DFT results

LAK with a full core hole on r2SCAN geometries run on amorphous 2:1:2 indium-gallium-zinc oxide, O atom (neighbours Zn at 1.92 Å (which has 4 O), Zn at 1.95 Å (4 O), Zn at 1.96 Å (4 O), In at 2.13 Å (5 O)), defect-free, melt-quenched sample 5, broadened by 1 eV, energy scale aligned to the experimental peak of ZnO (remark: not checked against measurements; a learned potential made the glass) finished: oxygen K-edge photoabsorption cross section at peak 1 of 4 = 0.95 Mb, O K-edge XANES peak height (absolute cross section, 2nd of 4 peaks) = 0.75 Mb, photoabsorption cross-section σ at the 3rd of 4 O K-edge peaks = 0.73 Mb, oxygen K-edge X-ray absorption cross section at peak 4 of 4 = 0.53 Mb
r2SCAN with a full core hole run on amorphous Ga-Zn oxide (Ga:Zn = 1:2), O atom (of a hydroxyl; neighbours Ga at 1.88 Å (which has 4 O), Zn at 1.96 Å (4 O); H at 0.993 Å; 0.99 Å from the defect) at interstitial H (charge +1; as a hydroxyl; nearest metals Zn at 2.4 Å, Ga at 2.4 Å, Zn at 2.5 Å, Zn at 2.7 Å and Ga at 2.9 Å), 1 eV broadening, energy scale calibrated to ZnO's measured peak (remark: not checked against measurements; a learned potential made the glass) finished: oxygen K-edge photoabsorption cross section at peak 1 of 2 = 0.85 Mb, O K-edge XANES peak height (absolute cross section, 2nd of 2 peaks) = 1.64 Mb
r2SCAN with half a core hole run on amorphous In-Zn oxide (In:Zn = 1:5), O atom (neighbours Zn at 1.93 Å (which has 3 O), Zn at 1.94 Å (4 O), Zn at 2.01 Å (4 O), Zn at 2.13 Å (4 O); 1.95 Å from the defect) at an O vacancy (charge +2; the missing O was bonded to 4 Zn; nearest metals Zn at 2.1 Å, Zn at 2.4 Å, Zn at 2.5 Å, Zn at 3.1 Å and Zn at 3.2 Å), 1 eV broadening, energy scale calibrated to ZnO's measured peak (remark: not checked against measurements; a learned potential made the glass; includes a lasting rearrangement of the glass) finished: oxygen K-edge photoabsorption cross section at peak 1 of 2 = 1.17 Mb, O K-edge XANES peak height (absolute cross section, 2nd of 2 peaks) = 0.68 Mb
r2SCAN with a full core hole run on amorphous Ga-Zn mixed oxide with a molar Ga-to-Zn ratio of 1:5, O atom (neighbours Zn at 1.87 Å (which has 4 O), Zn at 1.92 Å (5 O), Zn at 1.92 Å (4 O), Zn at 2.08 Å (5 O)), defect-free, melt-quenched sample 4, broadened by 1 eV, energy scale aligned to the experimental peak of ZnO (remark: not checked against measurements; a learned potential made the glass) finished: oxygen K-edge photoabsorption cross section at peak 1 of 3 = 1.15 Mb, O K-edge XANES peak height (absolute cross section, 2nd of 3 peaks) = 0.55 Mb, photoabsorption cross-section σ at the 3rd of 3 O K-edge peaks = 0.53 Mb
r2SCAN with a full core hole run on amorphous In-Zn mixed oxide with a molar In-to-Zn ratio of 5:1, O atom (neighbours In at 2.09 Å (which has 5 O), In at 2.11 Å (5 O), In at 2.35 Å (6 O), In at 2.39 Å (6 O)), defect-free, melt-quenched sample 2, broadened by 1 eV, energy scale aligned to the experimental peak of ZnO (remark: not checked against measurements; a learned potential made the glass) finished: oxygen K-edge photoabsorption cross section at peak 1 of 2 = 1.25 Mb, O K-edge XANES peak height (absolute cross section, 2nd of 2 peaks) = 0.93 Mb
r2SCAN with half a core hole run on amorphous 5:1:6 indium-gallium-zinc oxide, O atom (of a hydroxyl; neighbours In at 2.19 Å (which has 5 O), In at 2.19 Å (6 O), In at 2.25 Å (5 O); H at 0.969 Å; 0.97 Å from the defect) at interstitial H (charge +1; as a hydroxyl; nearest metals In at 2.5 Å, In at 2.6 Å, In at 2.7 Å, Ga at 2.7 Å and Zn at 3.0 Å), 1 eV line broadening, absolute energy scale set by the measured peak of ZnO (remark: not checked against measurements; a learned potential made the glass) finished: oxygen K-edge photoabsorption cross section at peak 1 of 3 = 1.33 Mb, O K-edge XANES peak height (absolute cross section, 2nd of 3 peaks) = 1.01 Mb, photoabsorption cross-section σ at the 3rd of 3 O K-edge peaks = 1.09 Mb
LAK with a full core hole on r2SCAN geometries run on amorphous In-Ga mixed oxide with a molar In-to-Ga ratio of 1:5, O atom (neighbours Ga at 1.84 Å (which has 4 O), Ga at 1.89 Å (4 O), Ga at 1.95 Å (5 O); 2.71 Å from the defect) at an O vacancy (charge 0; the missing O was bonded to 3 Ga; nearest metals Ga at 1.5 Å, Ga at 1.8 Å, Ga at 2.4 Å, Ga at 2.9 Å and In at 3.6 Å), 1 eV line broadening, absolute energy scale set by the measured peak of ZnO (remark: not checked against measurements; a learned potential made the glass) finished: O K-edge XAS cross section at the maximum of the sole peak = 1.58 Mb
LAK with a full core hole on r2SCAN geometries run on a-InGaZnO4 obtained at a quenching rate of 3 K ps⁻¹, O atom (neighbours Ga at 1.88 Å (which has 4 O), Ga at 1.90 Å (5 O), In at 2.10 Å (5 O)), defect-free, melt-quenched sample 5, broadened by 1 eV, energy scale aligned to the experimental peak of ZnO (remark: not checked against measurements; a learned potential made the glass) finished: oxygen K-edge photoabsorption cross section at peak 1 of 2 = 1.21 Mb, O K-edge XANES peak height (absolute cross section, 2nd of 2 peaks) = 0.76 Mb
r2SCAN with half a core hole run on amorphous In-Ga oxide (In:Ga = 2:1), O atom (neighbours Ga at 1.88 Å (which has 5 O), Ga at 1.98 Å (6 O), In at 2.18 Å (5 O), In at 2.50 Å (4 O); 2.75 Å from the defect) at an O vacancy (charge 0; the missing O was bonded to 4 In; nearest metals In at 1.6 Å, In at 2.2 Å, In at 2.2 Å, In at 2.6 Å and In at 3.6 Å), 1 eV broadening, energy scale calibrated to ZnO's measured peak (remark: not checked against measurements; a learned potential made the glass) finished: oxygen K-edge photoabsorption cross section at peak 1 of 2 = 1.05 Mb, O K-edge XANES peak height (absolute cross section, 2nd of 2 peaks) = 0.97 Mb
r2SCAN with half a core hole run on amorphous In-Ga-Zn oxide (In:Ga:Zn = 1:4:1), O atom (neighbours Ga at 1.79 Å (which has 4 O), Ga at 1.84 Å (5 O), Ga at 2.08 Å (6 O)), defect-free, quenched sample 1, 1 eV broadening, energy scale calibrated to ZnO's measured peak (remark: not checked against measurements; a learned potential made the glass) finished: oxygen K-edge photoabsorption cross section at peak 1 of 3 = 1.01 Mb, O K-edge XANES peak height (absolute cross section, 2nd of 3 peaks) = 1.19 Mb, photoabsorption cross-section σ at the 3rd of 3 O K-edge peaks = 0.68 Mb
r2SCAN with half a core hole run on amorphous 1:3:2 indium-gallium-zinc oxide, O atom (neighbours Ga at 1.86 Å (which has 4 O), Ga at 2.04 Å (5 O), Zn at 2.14 Å (5 O), In at 2.41 Å (6 O); 2.33 Å from the defect) at an O vacancy (charge +2; the missing O was bonded to 2 Ga and 1 Zn; nearest metals Ga at 2.0 Å, Zn at 2.2 Å, Ga at 2.2 Å, Ga at 2.9 Å and Ga at 2.9 Å), 1 eV line broadening, absolute energy scale set by the measured peak of ZnO (remark: not checked against measurements; a learned potential made the glass) finished: oxygen K-edge photoabsorption cross section at peak 1 of 2 = 1.30 Mb, O K-edge XANES peak height (absolute cross section, 2nd of 2 peaks) = 0.91 Mb
LAK with a full core hole on r2SCAN geometries run on amorphous In-Ga-Zn oxide (In:Ga:Zn = 2:2:1), O atom (neighbours Ga at 1.82 Å (which has 4 O), Ga at 2.06 Å (5 O), Zn at 2.06 Å (4 O), In at 2.25 Å (6 O)), defect-free, quenched sample 7, 1 eV broadening, energy scale calibrated to ZnO's measured peak (remark: not checked against measurements; a learned potential made the glass) finished: oxygen K-edge photoabsorption cross section at peak 1 of 4 = 1.10 Mb, O K-edge XANES peak height (absolute cross section, 2nd of 4 peaks) = 0.73 Mb, photoabsorption cross-section σ at the 3rd of 4 O K-edge peaks = 0.59 Mb, oxygen K-edge X-ray absorption cross section at peak 4 of 4 = 0.50 Mb
LAK with a full core hole on r2SCAN geometries run on amorphous In-Ga mixed oxide with a molar In-to-Ga ratio of 1:1, O atom (neighbours Ga at 1.84 Å (which has 4 O), In at 2.08 Å (5 O), In at 2.14 Å (5 O); 3.66 Å from the defect) at an O vacancy (charge +2; the missing O was bonded to 1 In and 2 Ga; nearest metals Ga at 1.7 Å, Ga at 1.8 Å, In at 2.1 Å, Ga at 2.9 Å and Ga at 3.2 Å), 1 eV line broadening, absolute energy scale set by the measured peak of ZnO (remark: not checked against measurements; a learned potential made the glass; includes a lasting rearrangement of the glass) finished: O K-edge XAS cross section at the maximum of the sole peak = 1.08 Mb
r2SCAN with half a core hole run on amorphous In-Ga-Zn oxide (In:Ga:Zn = 1:2:1), O atom (of a hydroxyl; neighbours Ga at 1.88 Å (which has 4 O), In at 2.21 Å (6 O); H at 1.000 Å; 1.0 Å from the defect) at interstitial H (charge +1; as a hydroxyl; nearest metals Ga at 2.3 Å, In at 2.6 Å, Ga at 2.8 Å, Ga at 2.8 Å and Ga at 2.9 Å), 1 eV broadening, energy scale calibrated to ZnO's measured peak (remark: not checked against measurements; a learned potential made the glass) finished: oxygen K-edge photoabsorption cross section at peak 1 of 3 = 0.75 Mb, O K-edge XANES peak height (absolute cross section, 2nd of 3 peaks) = 1.10 Mb, photoabsorption cross-section σ at the 3rd of 3 O K-edge peaks = 1.41 Mb
r2SCAN with a full core hole run on amorphous In-Ga mixed oxide with a molar In-to-Ga ratio of 1:2, O atom (of a hydroxyl; neighbours Ga at 1.85 Å (which has 4 O), In at 2.20 Å (6 O); H at 1.003 Å; 1.0 Å from the defect) at interstitial H (charge +1; as a hydroxyl; nearest metals Ga at 2.4 Å, Ga at 2.5 Å, In at 2.6 Å, Ga at 2.9 Å and In at 3.3 Å), 1 eV line broadening, absolute energy scale set by the measured peak of ZnO (remark: not checked against measurements; a learned potential made the glass; includes a lasting rearrangement of the glass) finished: oxygen K-edge photoabsorption cross section at peak 1 of 3 = 0.80 Mb, O K-edge XANES peak height (absolute cross section, 2nd of 3 peaks) = 1.16 Mb, photoabsorption cross-section σ at the 3rd of 3 O K-edge peaks = 0.69 Mb
LAK with a full core hole on r2SCAN geometries run on amorphous 4:2:3 indium-gallium-zinc oxide, O atom (neighbours In at 2.06 Å (which has 5 O), In at 2.17 Å (6 O), Zn at 2.17 Å (5 O), In at 2.18 Å (6 O)), defect-free, melt-quenched sample 6, broadened by 1 eV, energy scale aligned to the experimental peak of ZnO (remark: not checked against measurements; a learned potential made the glass) finished: oxygen K-edge photoabsorption cross section at peak 1 of 4 = 1.10 Mb, O K-edge XANES peak height (absolute cross section, 2nd of 4 peaks) = 0.62 Mb, photoabsorption cross-section σ at the 3rd of 4 O K-edge peaks = 0.62 Mb, oxygen K-edge X-ray absorption cross section at peak 4 of 4 = 0.58 Mb
LAK with a full core hole on r2SCAN geometries run on amorphous In-Ga-Zn oxide (In:Ga:Zn = 1:1:2), O atom (neighbours Zn at 1.88 Å (which has 3 O), In at 2.12 Å (5 O), In at 2.19 Å (5 O); 2.44 Å from the defect) at an O vacancy (charge +2; the missing O was bonded to 1 In and 3 Zn; nearest metals In at 2.1 Å, Zn at 2.3 Å, Zn at 2.5 Å, Zn at 2.8 Å and Ga at 3.4 Å), 1 eV broadening, energy scale calibrated to ZnO's measured peak (remark: not checked against measurements; a learned potential made the glass) finished: oxygen K-edge photoabsorption cross section at peak 1 of 3 = 1.04 Mb, O K-edge XANES peak height (absolute cross section, 2nd of 3 peaks) = 0.62 Mb, photoabsorption cross-section σ at the 3rd of 3 O K-edge peaks = 0.62 Mb
r2SCAN with half a core hole run on amorphous 2:3:1 indium-gallium-zinc oxide, O atom (neighbours Ga at 1.85 Å (which has 4 O), Zn at 2.02 Å (4 O), Ga at 2.15 Å (6 O), In at 2.17 Å (5 O); 3.77 Å from the defect) at an O vacancy (charge +2; the missing O was bonded to 1 In, 2 Ga and 1 Zn; nearest metals In at 2.0 Å, Ga at 2.0 Å, Zn at 2.2 Å, Ga at 2.4 Å and Ga at 3.4 Å), 1 eV line broadening, absolute energy scale set by the measured peak of ZnO (remark: not checked against measurements; a learned potential made the glass; includes a lasting rearrangement of the glass) finished: oxygen K-edge photoabsorption cross section at peak 1 of 3 = 1.27 Mb, O K-edge XANES peak height (absolute cross section, 2nd of 3 peaks) = 0.87 Mb, photoabsorption cross-section σ at the 3rd of 3 O K-edge peaks = 0.62 Mb
LAK with a full core hole on r2SCAN geometries run on amorphous 10:1:1 indium-gallium-zinc oxide, O atom (neighbours Zn at 1.96 Å (which has 4 O), In at 2.15 Å (5 O), In at 2.27 Å (6 O), In at 2.33 Å (6 O); 2.14 Å from the defect) at an O vacancy (charge +2; the missing O was bonded to 2 In and 2 Zn; nearest metals Zn at 2.2 Å, In at 2.3 Å, In at 2.5 Å, Zn at 2.5 Å and In at 3.4 Å), 1 eV line broadening, absolute energy scale set by the measured peak of ZnO (remark: not checked against measurements; a learned potential made the glass) finished: oxygen K-edge photoabsorption cross section at peak 1 of 4 = 0.76 Mb, O K-edge XANES peak height (absolute cross section, 2nd of 4 peaks) = 0.71 Mb, photoabsorption cross-section σ at the 3rd of 4 O K-edge peaks = 0.76 Mb, oxygen K-edge X-ray absorption cross section at peak 4 of 4 = 0.68 Mb
LAK with a full core hole on r2SCAN geometries run on amorphous Ga-Zn mixed oxide with a molar Ga-to-Zn ratio of 1:1, mean spectrum of 8 random O atoms, defect-free, melt-quenched sample 6, broadened by 1 eV, energy scale aligned to the experimental peak of ZnO (remark: not checked against measurements; a learned potential made the glass) finished: O K-edge XAS cross section at the maximum of the sole peak = 1.11 Mb
LAK with a full core hole on r2SCAN geometries run on amorphous Ga-Zn oxide (Ga:Zn = 2:1), O atom (neighbours Ga at 1.82 Å (which has 5 O), Zn at 1.90 Å (4 O), Zn at 1.94 Å (4 O)), defect-free, quenched sample 3, 1 eV broadening, energy scale calibrated to ZnO's measured peak (remark: not checked against measurements; a learned potential made the glass) finished: oxygen K-edge photoabsorption cross section at peak 1 of 3 = 0.86 Mb, O K-edge XANES peak height (absolute cross section, 2nd of 3 peaks) = 1.04 Mb, photoabsorption cross-section σ at the 3rd of 3 O K-edge peaks = 0.54 Mb
r2SCAN with a full core hole run on amorphous 2:1:1 indium-gallium-zinc oxide, O atom (neighbours Zn at 1.99 Å (which has 4 O), Zn at 2.04 Å (4 O), In at 2.11 Å (4 O), In at 2.23 Å (6 O)), defect-free, melt-quenched sample 8, broadened by 1 eV, energy scale aligned to the experimental peak of ZnO (remark: not checked against measurements; a learned potential made the glass) finished: O K-edge XAS cross section at the maximum of the sole peak = 1.41 Mb
LAK with a full core hole on r2SCAN geometries run on amorphous In-Ga-Zn oxide (In:Ga:Zn = 2:1:3), O atom (neighbours Zn at 2.00 Å (which has 4 O), In at 2.05 Å (5 O), In at 2.13 Å (6 O), Zn at 2.18 Å (5 O)), defect-free, quenched sample 6, 1 eV broadening, energy scale calibrated to ZnO's measured peak (remark: not checked against measurements; a learned potential made the glass) finished: oxygen K-edge photoabsorption cross section at peak 1 of 2 = 1.04 Mb, O K-edge XANES peak height (absolute cross section, 2nd of 2 peaks) = 1.17 Mb
r2SCAN with a full core hole run on amorphous In-Zn mixed oxide with a molar In-to-Zn ratio of 2:1, O atom (neighbours Zn at 1.97 Å (which has 4 O), In at 2.20 Å (5 O), In at 2.27 Å (7 O), In at 2.37 Å (6 O); 2.76 Å from the defect) at an O vacancy (charge +2; the missing O was bonded to 3 In; nearest metals In at 2.1 Å, In at 2.6 Å, In at 3.4 Å, In at 3.5 Å and In at 3.5 Å), 1 eV line broadening, absolute energy scale set by the measured peak of ZnO (remark: not checked against measurements; a learned potential made the glass) finished: oxygen K-edge photoabsorption cross section at peak 1 of 2 = 1.28 Mb, O K-edge XANES peak height (absolute cross section, 2nd of 2 peaks) = 0.68 Mb